Relaxed structures from a DFT study of interstitial B at the 30° Shockley partial in C (Fd-3m)

They can include metastable forms and reference structures, such as a clean host or a free molecule. Learned potentials proposed many of the starting structures, and made any amorphous part.

The defect in the perfect supercell (BC576, net moment 1 μB), relaxed in r2SCAN:
577
Lattice="13.0796 -12.3316 0 13.0796 12.3316 0 0 0 10.0687" pbc="T T T"
C 14.532 -8.739 0
C 15.982 -8.229 0.004
C 15.978 -6.69 0.008
C 13.077 -6.169 0.001
C 17.424 -6.183 0.015
C 13.075 -4.628 0.003
C 17.408 -4.644 0.027
C 10.172 -4.113 0
C 14.527 -4.114 0.007
C 18.838 -4.144 0.045
C 10.172 -2.573 0.001
C 14.525 -2.572 0.005
C 7.268 -2.059 -0.001
C 11.624 -2.059 0.003
C 15.974 -2.057 0.011
C 7.268 -0.519 0.001
C 11.625 -0.518 0.003
C 15.979 -0.515 0.004
C 8.72 -0.006 0.003
C 13.077 -0.003 0.003
C 17.432 0.001 0.003
C 4.36 1.535 0.001
C 8.721 1.533 0.005
C 13.078 1.538 0.003
C 5.812 2.046 0.005
C 10.175 2.045 0.007
C 14.531 2.054 0.001
C 5.81 3.583 0.009
C 10.176 3.582 0.01
C 14.532 3.595 0
C 7.264 4.091 0.014
C 11.628 4.104 0.004
C 7.262 5.622 0.024
C 11.628 5.647 0.001
C 8.731 6.107 0.042
C 13.082 6.162 -0.001
C 18.782 -2.589 0.083
C 8.728 7.612 0.09
C 20.189 -2.093 0.181
C 22.505 -2.06 1.234
C 0.73 -0.516 1.249
C 22.522 -0.522 1.239
C 23.979 -0.004 1.242
C 23.979 1.538 1.246
C 21.071 2.05 1.246
C 21.072 3.594 1.249
C 12.354 9.759 1.243
C 13.809 10.274 1.247
C 12.353 -10.279 1.25
C 12.352 -8.738 1.254
C 16.71 -8.742 1.263
C 9.446 -8.223 1.251
C 13.804 -8.225 1.258
C 9.445 -6.681 1.254
C 13.801 -6.685 1.261
C 18.158 -6.694 1.273
C 6.54 -6.167 1.253
C 10.898 -6.168 1.257
C 15.251 -6.173 1.266
C 6.541 -4.626 1.255
C 10.897 -4.627 1.259
C 15.244 -4.632 1.271
C 19.601 -4.648 1.293
C 21.068 -4.153 1.322
C 7.994 -4.113 1.256
C 12.349 -4.114 1.262
C 16.687 -4.12 1.28
C 3.637 -2.571 1.253
C 7.994 -2.572 1.258
C 12.348 -2.573 1.262
C 16.671 -2.574 1.288
C 21.045 -2.592 1.346
C 5.089 -2.058 1.256
C 9.446 -2.059 1.26
C 13.799 -2.058 1.265
C 18.098 -2.062 1.305
C 5.089 -0.518 1.257
C 9.447 -0.519 1.262
C 13.801 -0.516 1.262
C 18.146 -0.515 1.267
C 2.183 -0.003 1.253
C 6.541 -0.006 1.26
C 10.899 -0.006 1.263
C 15.253 -0.001 1.262
C 19.608 -0.002 1.254
C 2.181 1.538 1.256
C 6.54 1.534 1.263
C 10.9 1.533 1.264
C 15.256 1.54 1.26
C 19.614 1.54 1.251
C 3.633 2.049 1.26
C 7.994 2.045 1.266
C 12.353 2.051 1.262
C 16.709 2.056 1.257
C 7.994 3.582 1.271
C 12.354 3.592 1.262
C 16.711 3.597 1.256
C 5.083 4.099 1.268
C 9.452 4.088 1.276
C 13.806 4.108 1.259
C 18.165 4.111 1.253
C 9.454 5.616 1.285
C 13.808 5.649 1.257
C 18.166 5.652 1.253
C 6.532 6.145 1.28
C 10.902 6.154 1.264
C 15.261 6.164 1.255
C 10.902 7.701 1.258
C 15.264 7.705 1.254
C 12.356 8.216 1.253
C 16.716 8.219 1.254
C 13.081 -10.792 2.509
C 14.534 -10.28 2.513
C 10.172 -8.736 2.509
C 14.532 -8.739 2.517
C 11.625 -8.223 2.512
C 15.984 -8.227 2.521
C 7.266 -6.68 2.511
C 11.624 -6.682 2.516
C 15.981 -6.686 2.525
C 8.719 -6.167 2.513
C 13.076 -6.169 2.519
C 17.432 -6.175 2.53
C 8.72 -4.626 2.515
C 13.073 -4.628 2.522
C 17.425 -4.633 2.535
C 5.815 -4.112 2.513
C 10.172 -4.113 2.517
C 14.521 -4.115 2.527
C 18.877 -4.122 2.543
C 5.816 -2.572 2.514
C 10.172 -2.573 2.519
C 14.517 -2.572 2.53
C 18.868 -2.576 2.545
C 23.251 -2.575 2.494
C 2.911 -2.058 2.51
C 7.268 -2.059 2.516
C 11.624 -2.059 2.521
C 15.96 -2.058 2.535
C 2.91 -0.517 2.511
C 7.268 -0.519 2.518
C 11.625 -0.519 2.521
C 15.974 -0.514 2.524
C 20.339 -0.513 2.513
C 24.708 -0.516 2.5
C 0.003 -0.002 2.505
C 4.362 -0.004 2.515
C 8.721 -0.006 2.521
C 13.076 -0.003 2.521
C 17.428 0.004 2.522
C 21.796 -0.001 2.5
C 4.361 1.537 2.518
C 8.721 1.533 2.524
C 13.078 1.538 2.52
C 17.433 1.544 2.516
C 21.798 1.541 2.503
C 5.814 2.048 2.522
C 10.175 2.045 2.526
C 14.53 2.054 2.518
C 18.888 2.059 2.509
C 23.253 2.054 2.505
C 5.812 3.588 2.526
C 10.176 3.582 2.529
C 14.532 3.595 2.517
C 18.89 3.599 2.509
C 7.266 4.099 2.53
C 11.628 4.104 2.522
C 15.985 4.11 2.514
C 20.345 4.111 2.508
C 7.264 5.638 2.536
C 11.629 5.646 2.521
C 15.987 5.651 2.513
C 8.722 6.145 2.54
C 13.082 6.162 2.516
C 17.44 6.166 2.512
C 13.083 7.704 2.512
C 17.442 7.706 2.512
C 10.173 8.213 2.517
C 14.537 8.219 2.511
C 14.538 9.76 2.506
C 11.628 10.273 2.498
C 20.331 -2.06 2.557
C 8.717 7.687 2.551
C 12.355 -10.276 3.767
C 12.354 -8.736 3.771
C 16.713 -8.739 3.78
C 9.446 -8.22 3.767
C 13.806 -8.223 3.775
C 9.446 -6.68 3.771
C 13.804 -6.682 3.778
C 18.164 -6.685 3.788
C 6.54 -6.165 3.77
C 10.898 -6.167 3.774
C 15.255 -6.17 3.782
C 6.541 -4.625 3.772
C 10.897 -4.627 3.777
C 15.251 -4.628 3.785
C 19.614 -4.631 3.795
C 7.994 -4.113 3.773
C 12.349 -4.113 3.78
C 16.701 -4.115 3.789
C 21.073 -4.119 3.793
C 3.64 -2.571 3.768
C 7.994 -2.572 3.775
C 12.348 -2.572 3.782
C 16.698 -2.571 3.789
C 21.07 -2.569 3.775
C 5.09 -2.058 3.772
C 9.446 -2.059 3.777
C 13.797 -2.058 3.784
C 18.15 -2.055 3.791
C 22.53 -2.054 3.751
C 0.733 -0.515 3.764
C 5.09 -0.517 3.774
C 9.447 -0.519 3.779
C 13.801 -0.516 3.781
C 18.158 -0.51 3.776
C 22.53 -0.511 3.754
C 2.185 -0.002 3.768
C 6.542 -0.005 3.777
C 10.899 -0.006 3.78
C 15.252 0 3.78
C 19.612 0.014 3.762
C 23.984 0.002 3.757
C 2.183 1.539 3.772
C 6.541 1.536 3.78
C 10.901 1.533 3.782
C 15.256 1.542 3.777
C 23.982 1.543 3.762
C 19.614 1.552 3.763
C 7.994 2.048 3.783
C 3.635 2.052 3.776
C 12.353 2.051 3.78
C 16.708 2.058 3.774
C 21.071 2.061 3.761
C 7.994 3.589 3.787
C 12.354 3.592 3.779
C 16.71 3.599 3.772
C 21.072 3.6 3.765
C 5.086 4.105 3.784
C 9.449 4.101 3.788
C 13.807 4.108 3.776
C 18.163 4.116 3.768
C 9.447 5.643 3.794
C 13.808 5.649 3.774
C 18.166 5.654 3.769
C 6.538 6.158 3.793
C 10.901 6.161 3.781
C 15.262 6.164 3.772
C 10.903 7.704 3.776
C 15.265 7.705 3.769
C 12.359 8.218 3.769
C 16.717 8.219 3.77
C 12.363 9.761 3.757
C 13.815 10.275 3.761
C 13.085 -10.788 5.025
C 14.537 -10.276 5.029
C 10.175 -8.731 5.025
C 14.535 -8.736 5.033
C 11.628 -8.22 5.029
C 15.987 -8.223 5.037
C 7.266 -6.677 5.028
C 11.626 -6.68 5.032
C 15.985 -6.682 5.041
C 8.72 -6.165 5.03
C 13.079 -6.167 5.036
C 17.438 -6.168 5.045
C 8.72 -4.625 5.032
C 13.077 -4.626 5.039
C 17.433 -4.625 5.045
C 5.815 -4.112 5.03
C 10.172 -4.113 5.035
C 14.529 -4.113 5.042
C 18.882 -4.112 5.048
C 5.816 -2.572 5.031
C 10.171 -2.572 5.037
C 14.528 -2.571 5.043
C 18.888 -2.566 5.039
C 23.273 -2.565 4.998
C 2.916 -2.057 5.024
C 7.268 -2.059 5.034
C 11.623 -2.059 5.039
C 15.981 -2.056 5.045
C 20.345 -2.033 4.995
C 2.913 -0.515 5.027
C 7.268 -0.518 5.035
C 11.625 -0.518 5.039
C 15.981 -0.513 5.038
C 20.343 -0.491 5.006
C 24.718 -0.51 5.013
C 0.01 0.002 5.02
C 4.364 -0.003 5.032
C 8.72 -0.005 5.037
C 13.077 -0.003 5.039
C 17.432 0.005 5.033
C 21.804 0.014 5.008
C 4.363 1.539 5.035
C 8.721 1.535 5.04
C 13.078 1.539 5.038
C 17.435 1.548 5.03
C 21.802 1.552 5.016
C 10.175 2.048 5.04
C 5.815 2.051 5.038
C 14.531 2.054 5.036
C 18.886 2.073 5.02
C 23.257 2.062 5.02
C 5.814 3.592 5.042
C 10.175 3.587 5.042
C 14.532 3.595 5.035
C 18.889 3.607 5.024
C 7.268 4.106 5.045
C 11.627 4.106 5.038
C 15.985 4.111 5.032
C 20.345 4.117 5.024
C 11.628 5.649 5.038
C 15.987 5.651 5.031
C 13.083 6.162 5.032
C 17.44 6.166 5.03
C 8.716 7.713 5.047
C 13.091 7.704 5.026
C 17.442 7.706 5.029
C 10.179 8.221 5.033
C 14.542 8.219 5.025
C 14.549 9.761 5.019
C 11.647 10.279 5.008
C 7.268 5.649 5.05
C 8.721 6.164 5.053
C 21.085 -2.541 6.193
C 22.565 -2.04 6.232
C 12.361 -10.271 6.282
C 12.357 -8.732 6.287
C 16.715 -8.737 6.296
C 9.448 -8.215 6.284
C 13.809 -8.22 6.291
C 9.447 -6.677 6.288
C 13.807 -6.68 6.295
C 18.169 -6.681 6.303
C 6.54 -6.166 6.288
C 10.9 -6.165 6.291
C 15.26 -6.167 6.299
C 6.541 -4.626 6.29
C 10.899 -4.626 6.293
C 15.259 -4.625 6.302
C 19.62 -4.615 6.3
C 7.993 -4.113 6.291
C 12.351 -4.113 6.296
C 16.714 -4.111 6.305
C 21.053 -4.078 6.28
C 3.639 -2.571 6.287
C 7.994 -2.572 6.293
C 12.351 -2.572 6.297
C 16.713 -2.568 6.304
C 5.09 -2.058 6.29
C 9.446 -2.059 6.295
C 13.803 -2.058 6.299
C 18.169 -2.049 6.302
C 0.742 -0.511 6.278
C 5.089 -0.517 6.291
C 9.446 -0.518 6.296
C 13.803 -0.516 6.297
C 18.162 -0.501 6.289
C 22.544 -0.496 6.257
C 2.189 0 6.285
C 6.541 -0.004 6.294
C 10.899 -0.005 6.297
C 15.256 -0.001 6.296
C 23.996 0.012 6.269
C 19.607 0.052 6.254
C 2.186 1.542 6.288
C 6.541 1.536 6.296
C 10.9 1.536 6.298
C 15.257 1.541 6.294
C 19.611 1.572 6.269
C 23.989 1.551 6.277
C 7.994 2.049 6.298
C 3.636 2.053 6.293
C 12.352 2.052 6.296
C 16.71 2.057 6.291
C 21.073 2.073 6.273
C 7.994 3.589 6.301
C 12.353 3.593 6.296
C 16.711 3.598 6.29
C 21.073 3.607 6.281
C 5.088 4.107 6.3
C 9.45 4.102 6.298
C 13.806 4.108 6.293
C 18.164 4.114 6.287
C 9.445 5.641 6.31
C 13.808 5.65 6.291
C 18.166 5.653 6.288
C 6.544 6.165 6.308
C 10.901 6.165 6.297
C 15.261 6.164 6.29
C 10.918 7.711 6.291
C 15.265 7.705 6.287
C 12.372 8.218 6.278
C 16.717 8.219 6.288
C 12.395 9.765 6.261
C 13.831 10.277 6.271
C 20.358 -1.92 7.388
C 13.091 -10.783 7.542
C 14.539 -10.274 7.547
C 10.178 -8.727 7.542
C 11.63 -8.217 7.546
C 7.267 -6.679 7.547
C 11.627 -6.678 7.549
C 8.72 -6.166 7.548
C 8.72 -4.626 7.55
C 5.815 -4.112 7.548
C 5.815 -2.572 7.549
C 23.375 -2.551 7.463
C 2.914 -2.058 7.545
C 2.912 -0.516 7.546
C 24.738 -0.499 7.524
C 20.339 -0.423 7.482
C 0.018 0.01 7.536
C 4.363 -0.004 7.549
C 21.815 0.046 7.509
C 17.437 1.544 7.549
C 21.808 1.567 7.528
C 18.89 2.062 7.543
C 23.262 2.07 7.536
C 18.891 3.601 7.546
C 15.985 4.11 7.55
C 20.346 4.113 7.544
C 15.987 5.651 7.548
C 13.082 6.163 7.55
C 17.44 6.165 7.548
C 13.088 7.704 7.545
C 17.442 7.706 7.547
C 10.227 8.245 7.546
C 14.54 8.219 7.546
C 14.544 9.761 7.541
C 11.696 10.291 7.502
C 14.536 -8.734 7.55
C 15.988 -8.223 7.554
C 15.987 -6.681 7.557
C 13.08 -6.166 7.553
C 17.441 -6.169 7.562
C 13.078 -4.626 7.555
C 17.444 -4.621 7.567
C 10.172 -4.113 7.552
C 14.53 -4.113 7.558
C 18.912 -4.111 7.573
C 10.172 -2.572 7.553
C 14.53 -2.571 7.558
C 18.919 -2.555 7.567
C 7.267 -2.059 7.551
C 11.624 -2.059 7.555
C 15.983 -2.057 7.559
C 7.267 -0.518 7.553
C 11.625 -0.518 7.555
C 15.983 -0.514 7.554
C 8.72 -0.005 7.554
C 13.078 -0.003 7.555
C 17.435 0.002 7.551
C 4.361 1.536 7.552
C 8.72 1.535 7.556
C 13.079 1.538 7.554
C 5.813 2.048 7.555
C 10.174 2.049 7.556
C 14.531 2.054 7.553
C 5.811 3.586 7.558
C 10.174 3.588 7.558
C 14.532 3.595 7.551
C 7.261 4.098 7.561
C 11.627 4.106 7.554
C 7.268 5.634 7.566
C 11.627 5.649 7.553
C 8.72 6.134 7.572
B 8.722 7.731 7.58
C 21.335 -2.253 8.345
C 22.687 -1.995 8.663
C 12.363 -10.268 8.801
C 12.357 -8.731 8.805
C 16.71 -8.744 8.814
C 9.447 -8.22 8.803
C 13.808 -8.221 8.809
C 9.446 -6.68 8.806
C 13.806 -6.681 8.812
C 18.154 -6.702 8.824
C 6.54 -6.167 8.806
C 10.899 -6.167 8.808
C 15.257 -6.169 8.816
C 6.541 -4.626 8.807
C 10.898 -4.627 8.81
C 15.255 -4.627 8.817
C 7.993 -4.113 8.808
C 12.351 -4.113 8.812
C 16.707 -4.115 8.823
C 3.638 -2.571 8.805
C 7.994 -2.572 8.81
C 12.35 -2.572 8.813
C 16.707 -2.572 8.819
C 5.089 -2.058 8.807
C 9.446 -2.059 8.811
C 13.802 -2.058 8.815
C 18.161 -2.053 8.833
C 0.735 -0.514 8.8
C 5.089 -0.518 8.809
C 9.446 -0.519 8.813
C 13.803 -0.516 8.813
C 18.16 -0.513 8.811
C 22.57 -0.46 8.764
C 2.185 -0.002 8.805
C 6.541 -0.005 8.811
C 10.899 -0.005 8.813
C 15.256 -0.001 8.813
C 19.613 -0.002 8.792
C 24.01 0.028 8.786
C 2.183 1.538 8.807
C 6.54 1.534 8.814
C 10.9 1.535 8.814
C 15.257 1.54 8.811
C 19.618 1.543 8.803
C 23.994 1.558 8.795
C 3.633 2.049 8.81
C 7.993 2.047 8.816
C 12.353 2.051 8.813
C 16.71 2.056 8.809
C 21.074 2.057 8.797
C 7.993 3.585 8.819
C 12.353 3.593 8.812
C 16.712 3.597 8.808
C 21.073 3.598 8.802
C 5.08 4.095 8.818
C 9.451 4.094 8.823
C 13.806 4.108 8.81
C 18.165 4.112 8.806
C 9.448 5.627 8.823
C 13.808 5.649 8.809
C 18.166 5.652 8.806
C 6.521 6.125 8.831
C 10.901 6.16 8.811
C 15.261 6.164 8.807
C 10.916 7.707 8.804
C 15.264 7.705 8.806
C 12.367 8.217 8.81
C 16.716 8.219 8.806
C 12.372 9.761 8.791
C 13.818 10.276 8.801
C 19.57 -4.686 8.86
C 21.033 -4.264 8.979
C 20.799 -2.91 9.307
C 23.238 -2.579 10.027
C 21.801 -0.023 10.046
C 11.627 10.272 10.047
C 13.083 -10.791 10.061
C 14.534 -10.28 10.065
C 10.172 -8.736 10.061
C 11.626 -8.223 10.064
C 7.266 -6.68 10.063
C 11.625 -6.682 10.067
C 8.719 -6.167 10.065
C 8.72 -4.626 10.067
C 5.815 -4.113 10.065
C 5.815 -2.572 10.066
C 2.911 -2.058 10.064
C 2.91 -0.517 10.064
C 20.329 -0.54 10.062
C 24.71 -0.513 10.052
C 0.005 -0.002 10.058
C 4.362 -0.005 10.067
C 17.436 1.542 10.067
C 21.796 1.533 10.052
C 18.89 2.055 10.062
C 23.254 2.053 10.056
C 18.892 3.597 10.063
C 15.985 4.11 10.066
C 20.346 4.11 10.061
C 15.987 5.651 10.065
C 17.44 6.165 10.064
C 13.088 7.705 10.066
C 17.442 7.706 10.064
C 10.169 8.2 10.064
C 14.539 8.218 10.065
C 14.54 9.761 10.061
